Simulation summary

| Crystal | Symmetry | System | Theory | Remark | Result |
|---|---|---|---|---|---|
| hcp magnesium(0001) | P6$_3$/mmc, No. 194 | film thickness 7.7 Å | rSCAN | doubtful: the k-mesh, or the interpolation on it, may be too coarse | average DOS within approximately ±0.2 eV of the Fermi level 0.375 states/eV per atom |
| CaV2O6 | C2/m | (110) surface, 13.8 Å film | PBE | - | calculated minimum direct band gap 2.505 eV |
| Mn$_2$Cu$_3$(100) | C2/m, No. 12 | film thickness 7.3 Å | PBE | - | average DOS within approximately ±0.2 eV of the Fermi level 0.776 states/eV per atom; spin polarisation near the Fermi level -36.42 %; maximum atom-resolved spin moment 4.161 μ_B |
| tetragonal lanthanum oxychloride(100) | P4/nmm, No. 129 | film thickness 6.2 Å | HSE06@PBE | - | ionization energy 6.54 eV |